Crystal  Symmetry  Theory  σ_abs/V for a small spherical nanoparticle in water at λ = 400–700 nm [μm²/μm³]  σ_abs/V for a small spherical nanoparticle in water at λ = 700–1350 nm [μm²/μm³]
Sr2PdPtGa4  Amm2  r²SCAN  26  5.5
InSn5  Cmmm  r²SCAN  4.0  1.4
MnTeO2  R-3m  r²SCAN+U  36  5.6
La4Si3 (lanthanum silicide)  I-43d, #220  r²SCAN  15  5.6
La2Pd2Pt5Sb (lanthanum palladium platinum antimonide)  P4/mbm, #127  r²SCAN  13  3.8
Y3Au2Al3 intermetallic  P-62m, #189  r²SCAN  23  3.8
Cu7ZnSi2 (copper zinc silicide)  I4/mmm, #139  r²SCAN  31  1.8
Mg4IrPdIn2 intermetallic  P-6m2, #187  r²SCAN  22  6.6
Zr2NbRu5Si2 (zirconium niobium ruthenium silicide)  P4/mbm, #127  r²SCAN  7.4  2.7
Y5IrPd4  P4/mmm  r²SCAN  30  7.4
Mg2Pd2Zn3 intermetallic  C2/m, #12  r²SCAN  24  2.2
CrB-type vanadium monoboride  -  r²SCAN  13  4.5